First-principles data

DFT (r2SCAN) predicts that Hf3CSb [Cmcm] has a magnetic moment per atom of 0.00 μB per atom.